Au2 Zr1, (100) surface slab, about 7 Å thick by DFT-HSE06 => calculated band gap Eg 0.00 eV
Br3 In1 Mg1 (001) surface [Pnma], 15.1 Å film by HSE06@PBE => calculated band gap Eg 2.62 eV
C3 Si5 [I-42m] by DFT-r2SCAN => calculated band gap Eg 0.44 eV
As2 Bi1 Ga4 P1 [P-42m] by SG4 => calculated band gap Eg 0.00 eV